| Compound | Space group | Case | Functional | Result |
|---|---|---|---|---|
| Ta3Ir5 | Cmmm | - | SG4 | electronic density of states near the Fermi level (within about 0.4 eV) 0.676 states/eV per atom |
| VAl₅(10-10) surface | No. 182 | 8.4 Å thick film | r²SCAN | work function φ 3.97 eV |
| MoCr₂ | No. 227 | - | GGA-PBEsol | electronic density of states near the Fermi level (within about 0.4 eV) 1.338 states/eV per atom |
| Sr₂IrN₂(001) surface | No. 139 | 12.4 Å thick film | r²SCAN | work function φ 1.50 eV |